compound & case & theory & remark & additional s electron count in the atom's sphere compared with its defect-free value \\
\hline
amorphous InGaZnO4 of low density (5.53 g/cm³) & Ga atom (with a share of the trapped electrons; neighbours O at 1.87, 1.87 and 2.04 Å; nearest metal Zn at 2.40 Å; 1.45 Å from the defect) at an O vacancy with one H 2.7 Å away (charge -1; as H on metal; the missing O was bonded to 1 Ga and 2 Zn; the metals nearest to the vacant site are Ga at 1.4 Å, Zn at 1.8 Å, Ga at 2.9 Å, Zn at 3.4 Å and Ga at 3.7 Å) & DFT-r2SCAN & a learned potential made the glass; metals trap two of the electrons, and in HSE06 such forms are almost never as stable as charge +1 & 0.12 \\
amorphous In-Ga oxide (In:Ga = 3:1) & In atom (with a share of the trapped electrons; neighbours O at 2.08, 2.08 and 2.31 Å; nearest metal In at 2.66 Å; 3.72 Å from the defect) at interstitial H (charge -1; as a hydroxyl; nearest metals In at 2.5 Å, In at 2.5 Å, In at 2.8 Å, In at 3.0 Å and In at 3.3 Å) & DFT-r2SCAN & a learned potential made the glass; it may ionize in a larger cell; metals trap two of the electrons, and in HSE06 such forms are almost never as stable as charge +1; includes a lasting rearrangement of the glass & 0.22 \\